| Compound | Space group | Theory | Remark | E$_{ads}$(O) − E$_{ads}$(CO) (RPBE) [eV] |
|---|---|---|---|---|
| Pd7PtIn2Al2 | Pm | RPBE | +2.54 eV on another face | 1.71 |